Computed values

1. 1,2,4-triazole adsorbed on amorphous SiO2 with 4.1 F per nm², coverage 0.69 per nm², intact: rev-vdW-DF2//r2SCAN+rVV10 (remark: not checked against measurements; one small patch, and a learned potential made the glass; the surface is metastable, as it has a lower form) adsorption energy (negative if bound) -0.58 eV
2. Mg3Au (P6_3/mmc, hexagonal), DFT-r2SCAN optimised crystal structure: r2SCAN with spin–orbit coupling product ρλ of resistivity and mean free path (constant mean free path, along a) 13.8 ×10⁻¹⁶ Ω m², product ρλ of resistivity and mean free path (constant mean free path, along c) 22.2 ×10⁻¹⁶ Ω m², product ρλ of resistivity and mean free path (constant mean free path, from the conductivity's mean over directions) 15.8 ×10⁻¹⁶ Ω m²
3. OH⁻-mediated Si–N bond breaking in the Si(NHSiH3)(NH2)2-NHSiH3 cluster model of silicon nitride in water, plus 3 explicit H2O, etchant conc. 1 M, proceeding associatively: PBE0-D3(BJ)/SMD//B3LYP-D4 (remark: this method missed its lab check; in ωB97M-V/SMD it lies below a neighboring minimum, so is no barrier from that side) Gibbs energy of the third transition state relative to the separated reactants (Si-N breaks, 25 °C) 56.9 kJ/mol
4. clean (110)-oriented RuAl surface, Mo atom (bonded to 6 C, and to 2 Al of the surface) of intact adsorbed Mo(CO)6, θ = 1.00 nm⁻²: RPBE ΔSCF on r2SCAN+rVV10 geometries (remark: not checked against measurements; at best metastable, as a reacted form is lower; less sure for a transition metal in a compound) core-level Mo 3d5/2 binding-energy shift (relative to Mo bonded to 6 C in gaseous hexacarbonylmolybdenum, after adding the adsorbate-free surface's work function) -2.37 eV
5. the gas-phase dissociative ionization e⁻ + Sc(SiMe3)Cl2 → Sc(SiMe3)Cl⁺ (rearranged) + Cl + 2 e⁻: ωB97M-V//ωB97X-D3(BJ) (remark: not checked against measurements) thermochemical threshold energy at 0 K 11.08 eV
6. Na3AgIn2 (Fd-3m, cubic), DFT-r2SCAN optimised crystal structure: LAK mean Fermi velocity 4.20 ×10⁵ m/s
7. wurtzite gallium mononitride (P6_3mc, hexagonal), gallium self-interstitial (Ga_i), most stable geometry for each charge state: HSE06 (remark: a charge isn't stable at this strain; not checked against measurements) change in formation energy at -2% biaxial strain in the (001) plane (charge +2, Fermi level at the valence band top) 654 meV
8. FeB-type titanium monosilicide (Pnma, orthorhombic), single-crystalline, (101) top surface, I ∥ [010], specularity parameter p = 0 at all surfaces: r2SCAN + a Boltzmann size-effect model (remark: not checked against measurements; its bulk resistivity comes from a calculation that missed its lab check) thin-film resistivity at 295 K (5 nm thick) 47.2 μΩ cm, thin-film resistivity at 295 K (10 nm thick) 34.4 μΩ cm, thin-film resistivity at 295 K (20 nm thick) 27.2 μΩ cm
9. HCOOH + Cl → HCOO + HCl reaction with all species adsorbed on Rh(211): r2SCAN+rVV10//rev-vdW-DF2 (remark: the same calculation in rev-vdW-DF2 missed its lab check; freeing the products takes more than this barrier; the slab's lower magnetic state isn't used; a reactant or product has no intact minimum) activation barrier from the separately adsorbed reactants 0.92 eV
10. interstitial O2 in a-InGaZnO with In:Ga:Zn = 4:2:3, at a site next to a void, relaxing in charge state 0 to triplet O2 with one O not bonded to any metal and the other bonded to In at 2.59 Å, Fermi level at the CBM, relative to O2 gas: HSE06 (relaxed in HSE06) (remark: a learned potential made the glass; not checked against measurements, and a related check on crystals missed; without dispersion; one site in one model) formation energy (charge 0) 1.09 eV, formation energy (charge -2) -0.21 eV
11. the reaction CH2C(O)CHC(CH)O* + O* → CH2C(O)CHC(C)O* + OH* on Mo(111): optB88-vdW//rev-vdW-DF2 (remark: the same calculation in rev-vdW-DF2 missed its lab check) activation barrier from the separately adsorbed reactants 1.22 eV
12. InP(110) surface without adsorbates, reaction Mg(C5H5)2(g) → MgC5H5* + C5H5* (dissociative adsorption; MgC5H5 goes to the In atom and C5H5 to the P atom) at two top atoms that surface each other across a trough (bare In and bare P), periodic surface cell, 1.47 nm²: RPBE//r2SCAN+rVV10 (remark: r2SCAN+rVV10 missed its lab check on barriers; a lower path may exist) activation barrier (from an intermediate) 1.17 eV, transition-state energy (relative to the separated reactants) 1.66 eV, reverse barrier (from an intermediate) -0.12 eV, overall barrier (largest rise from any state to a later one) 1.66 eV
13. B20 cobalt monosilicide, substitutional zinc impurity at the cobalt site (ZnCo): r2SCAN (remark: not checked against measurements) lowest principal value of the elastic dipole (positive if it expands the crystal) 7.4 eV, middle principal value of the elastic dipole (positive if it expands the crystal) 7.4 eV, highest principal value of the elastic dipole (positive if it expands the crystal) 10.7 eV
14. a vacancy of Se beside a vacancy of Se across the layer in free-standing monolayer SnSe (puckered): dielectric-dependent range-separated hybrid r2SCAN (remark: one charge is never the lowest in HSE06 (negative U); an unsure charge correction; such values missed their lab check) transition level above valence band (+2/+1) 0.73 eV, transition level below conduction band (+2/+1) 1.46 eV, transition level relative to the vacuum level (+2/+1) -4.36 eV
15. wurtzite-type AlN with lutetium substituted on 50% of the cation sites, cell and ions relaxed to zero stress, single Al24Lu24N48 SQS cell: r2SCAN (remark: the same calculation in r2SCAN+rVV10 missed its lab check) optical permittivity perpendicular to c 5.27, optical permittivity along c 5.53
16. Nb5Pt3O (P6_3/mcm, hexagonal), DFT-r2SCAN optimised crystal structure: PBEsol + Boltzmann transport with a constant mean free path (remark: not checked against measurements) transverse orbital magnetoresistance Δρ/ρ (averaged over three axes, with field times mean free path at 100 T nm) 4.9 %, transverse orbital magnetoresistance Δρ/ρ (averaged over three axes, with field times mean free path at 1000 T nm) 96 %, longitudinal orbital magnetoresistance Δρ/ρ (averaged over three axes, with field times mean free path at 100 T nm) 2.3 %, longitudinal orbital magnetoresistance Δρ/ρ (averaged over three axes, with field times mean free path at 1000 T nm) 33 %
17. short-circuited Pt(001)/PbTiO3(001)/Pt(001) capacitor with a tetragonal P4mm film, 25 cation planes thick, ending in PbO, fcc Pt strained to fit the film, abrupt single-domain model, planes counted from the interface that the polarization points away from: r2SCAN+rVV10 (remark: not checked against measurements) out-of-plane polar cation-anion offset in cation plane 19 0.46 Å, out-of-plane polar cation-anion offset in cation plane 20 0.33 Å, out-of-plane polar cation-anion offset in cation plane 21 0.46 Å, out-of-plane polar cation-anion offset in cation plane 22 0.33 Å, out-of-plane polar cation-anion offset in cation plane 23 0.46 Å, out-of-plane polar cation-anion offset in cation plane 24 0.34 Å
18. a-HfO2 (6.7 OH/nm²), reaction [C6H6N]* + MoO2Cl2 → Cl* + [C6H6N]MoO2Cl at a full inhibitor layer of aniline (bound by aniline + OH* → C6H6N* + H2O; 4.2 per nm²), less one molecule per cell,, 10 Pa gas pressure, 1.19 nm² cell: transition-state theory on rev-vdW-DF2//r2SCAN+rVV10 (remark: not checked against measurements; from a constrained structure, not a true saddle; in the adsorbed product the ligand only bridges to the surface; one patch of a glass that a learned potential made; the constraint may raise the top; with estimated vibrations) log10 of the net rate per site in s⁻¹, ignoring competing reactions (250 °C) -2.5, log10 of the net rate per site in s⁻¹, ignoring competing reactions (400 °C) -2.2, log10 of the net rate per site in s⁻¹, ignoring competing reactions (550 °C) -2.0
19. gas-phase reaction BF3(NHMe2) → BF3 + HNMe2: a collision-limit estimate on CCSD(T)//PBE0-D3(BJ) (remark: not checked against measurements) log10 of an upper bound on the high-pressure rate constant in s⁻¹ (200 °C) 5.6, log10 of an upper bound on the high-pressure rate constant in s⁻¹ (300 °C) 7.8, log10 of an upper bound on the high-pressure rate constant in s⁻¹ (400 °C) 9.4
20. the gas-phase dissociative ionization e⁻ + SiCl3(NiPr2) → SiCl3⁺ + NiPr2 + 2 e⁻: ωB97M-V//ωB97X-D3(BJ) (remark: not checked against measurements) thermochemical threshold energy at 0 K 11.94 eV
21. 3C-carborundum, substitutional chromium impurity at the carbon site (CrC), Q = +1 e, N_unpaired = 3, Cr shifted off the lattice site (quasi-interstitial with adjacent vacancy), free-carrier scattering omitted, N_defect = 1 x 10^20 cm^-3: PBEsol (partly with r2SCAN force constants) + T-matrix and Boltzmann transport (remark: the same calculation in r2SCAN missed its lab check on dopants that give free carriers; the defect's scattering is probably a little low; leaves out scattering by the defect's spin or reorientation) mean phonon-defect scattering rate (2 THz) 4.0 ns⁻¹, mean phonon-defect scattering rate (3 THz) 380 ns⁻¹, mean phonon-defect scattering rate (4 THz) 35 ns⁻¹, mean phonon-defect scattering rate (6 THz) 160 ns⁻¹, mean phonon-defect scattering rate (8 THz) 210 ns⁻¹, mean phonon-defect scattering rate (12 THz) 180 ns⁻¹
22. zinc-blende InSb (F-43m), interstitial Al, with the pure elements as reservoirs: r2SCAN+rVV10 with HSE06 band edges (remark: an unsure finite-size correction; a lower state may be missing; not checked against measurements) formation energy with Fermi level in mid gap 1.54 eV, most stable charge with Fermi level in mid gap 1 e
23. wurtzite beryllium monoxide, molybdenum at an interstitial site (Mo_i), dopant-favourable growth limit, μ_Mo − μ_Mo(elemental) = 0 eV: r2SCAN with HSE06 band edges (remark: a lower state may be missing; not checked against measurements) formation energy with Fermi level at valence band top (charge +1) 8.16 eV, formation energy with Fermi level at valence band top (charge 0) 14.41 eV, formation energy with Fermi level at valence band top (charge -1) 22.96 eV, formation energy with Fermi level at valence band top (charge -2) 30.85 eV, formation energy with Fermi level in mid gap 12.94 eV
24. (2×2)-O_fcc/Ir(111) at θ_O = 0.25, C atom (bonded to H, 2 C and Pt, and to Ir of the surface) of intact adsorbed Pt(MeCp)Me3, θ = 0.98 nm⁻²: PBEsol ΔSCF on r2SCAN+rVV10 geometries (remark: not checked against measurements) core-level C 1s binding-energy shift (relative to C bonded to H, 2 C and Pt in gaseous Pt(MeCp)Me3, 1.41, 1.43 and 2.33 Å from its heavy neighbours, after adding the adsorbate-free surface's work function) -0.14 eV
25. ordered Hf0.5Zr0.5O2 (Pc, monoclinic), oxygen self-interstitial paired with an oxygen self-interstitial (O_i–O_i), polar orthorhombic phase, Hf and Zr in alternate (001) planes, charge 0, on the O site with 2 Zr at 2.04 to 2.16 Å and 1 Hf at 2.13 Å, atom: Zr with 8 O at 2.03 to 2.31 Å, 2.1 Å from the defect: r2SCAN Bader charge of Zr (ground state) 2.65 e, change in the Bader charge of Zr (from the perfect crystal) -0.02 e
26. gas-phase addition pathway from MoO2Cl2 + H2 to MoH(O)(OH)Cl2: transition-state theory with Eckart tunneling on ωB97M-V//ωB97X-D3(BJ) (remark: not checked against measurements; may be far slower at low pressure) log10 of the reaction probability per collision (100 °C, high-pressure limit) -26.7, log10 of the reaction probability per collision (200 °C, high-pressure limit) -22.1, log10 of the reaction probability per collision (300 °C, high-pressure limit) -18.9, log10 of the reaction probability per collision (400 °C, high-pressure limit) -16.6
27. bare W(110) slab, reaction Si2Cl6 → Si2Cl5* + Cl*, simulation cell cross-section 1.13 nm²: RPBE//r2SCAN+rVV10 (remark: r2SCAN+rVV10 missed its lab check on barriers) transition-state energy (relative to the separated reactants) 1.38 eV
28. gas-phase reaction AlMe2(NEt2) → AlMe(NEt2) + Me: a collision-limit estimate on PBE0-D3(BJ) (remark: not checked against measurements) log10 of an upper bound on the high-pressure rate constant in s⁻¹ (200 °C) -18.6, log10 of an upper bound on the high-pressure rate constant in s⁻¹ (300 °C) -12.1, log10 of an upper bound on the high-pressure rate constant in s⁻¹ (400 °C) -7.6
29. amorphous InGaZnO4 of low density (5.53 g/cm³), O atom (bonded to 2 In, 1 Ga and 1 Zn; 3.95 Å from the defect) at an O vacancy (charge 0; the missing O was bonded to 1 In, 1 Ga and 2 Zn; nearest metals In at 1.9 Å, Zn at 2.0 Å, Zn at 2.2 Å, Ga at 2.3 Å and Zn at 3.6 Å): LAK on r2SCAN geometries (remark: such values missed their lab check; a learned potential made the glass) quadrupole coupling C_Q of ¹⁷O 3.29 MHz
30. the gas-phase dissociative ionization e⁻ + GeCl2(NCMe) → GeCl(NCMe) + Cl⁺ + 2 e⁻, NCMe: acetonitrile: r2SCAN-D4//ωB97X-D3(BJ) (remark: not checked against measurements) thermochemical threshold energy at 0 K 16.99 eV
31. amorphous In-Ga-Zn-O (In:Ga:Zn = 1:1:2), O atom (neighbours Zn at 1.84 Å (which has 3 O), Zn at 1.95 Å (4 O), Zn at 2.16 Å (5 O), In at 2.21 Å (6 O)), defect-free, melt-quenched sample 1, broadened by 1 eV, energy scale aligned to the experimental peak of ZnO: r2SCAN with a full core hole (remark: such values missed their lab check; a learned potential made the glass) onset of the O K-edge absorption (where the cross-section reaches 0.25 Mb) 531.82 eV, centroid of the O K-edge absorption (over 528 to 548 eV) 538.70 eV, peak energy of the O K-edge absorption (1st of 3 peaks) 534.0 eV, peak energy of the O K-edge absorption (2nd of 3 peaks) 538.0 eV, peak energy of the O K-edge absorption (3rd of 3 peaks) 544.0 eV
32. aqueous cleavage of the Si-O bond of Si(OH)-O at a corner of the prism Si6O9, on the edge between its two triangles, whose other corners bear H (a cluster model of SiO2) by HF, plus 3 explicit H2O, etchant conc. 1 M, proceeding associatively: ωB97M-V/C-PCM//B3LYP-D4 (remark: this method missed its lab check) Gibbs energy barrier at 25 °C (largest rise from the reactants or any minimum reached first) 63.9 kJ/mol, log10 of the Eyring rate per bond in s⁻¹ (25 °C, 1 mol/L of etchant) 1.6